Computed values

Within DFT (r2SCAN), a sheet of PtSSe is found to have an a of 3.618 angstrom, a b-axis lattice constant of 6.270 angstrom, an average nearest-neighbor distance of 2.427 angstrom, an out-of-plane distance between the outermost atoms of 2.652 angstrom, a minimum first-shell distance around Se of 2.496 angstrom and a longest Se–neighbour distance in the first coordination sphere of 2.508 angstrom.
AsGa5Sb4 (Imm2, #44) was studied in DFT-PBE, where its a equals 4.346 angstrom, its b-axis lattice constant equals 21.66 angstrom, its lattice parameter c equals 6.100 angstrom, its density ρ equals 5.268 g/cm^3 and its average nearest-neighbor distance equals 2.614 angstrom.
Within DFT (r2SCAN), HfZrO4 (Pc) is found to have an a of 5.069 angstrom, a b-axis lattice constant of 5.043 angstrom, a lattice parameter c of 5.253 angstrom, a density ρ of 8.254 g/cm^3, an average nearest-neighbor distance of 2.061 angstrom and an angle β between the conventional lattice vectors a and c of 90.20 °.
InTe2 (P-3m1, #164) (+1% isotropic strain within the (001) plane) was studied in DFT-PBE, where its a equals 4.427 angstrom, its lattice parameter c equals 5.491 angstrom, its density ρ equals 6.594 g/cm^3, its average nearest-neighbor distance equals 3.034 angstrom, its minimum first-shell distance around In equals 3.034 angstrom and its longest In–neighbour distance in the first coordination sphere equals 3.034 angstrom.
O5SnW (Pmn2_1, #31) was studied in DFT-PBE, where its a equals 3.817 angstrom, its b-axis lattice constant equals 3.893 angstrom, its lattice parameter c equals 13.66 angstrom, its density ρ equals 6.259 g/cm^3, its average nearest-neighbor distance equals 1.900 angstrom and its minimum first-shell distance around W equals 1.788 angstrom.
Within DFT-PBEsol, NaLi2F3 (Immm) (at 1.5 GPa) is found to have an a of 2.924 angstrom, a b-axis lattice constant of 4.317 angstrom, a lattice parameter c of 8.929 angstrom, a density ρ of 2.766 g/cm^3, an average nearest-neighbor distance of 2.006 angstrom and a minimum first-shell distance around Na of 2.158 angstrom.
Ge7Si4Sn3 (R3m, #160) (+0.8% isotropic strain within the (0001) plane) was studied in DFT-PBE, where its a equals 4.178 angstrom, its lattice parameter c equals 70.99 angstrom, its density ρ equals 4.536 g/cm^3, its average nearest-neighbor distance equals 2.501 angstrom, its minimum first-shell distance around Si equals 2.417 angstrom and its longest Si–neighbour distance in the first coordination sphere equals 2.520 angstrom.
Within DFT-PBEsol, SiSn (Cm, #8) (-1% isotropic strain within the (100) plane) is found to have an a of 14.11 angstrom, a b-axis lattice constant of 4.173 angstrom, a lattice parameter c of 7.265 angstrom, a density ρ of 4.625 g/cm^3, an average nearest-neighbor distance of 2.470 angstrom and a minimum first-shell distance around Si of 2.356 angstrom.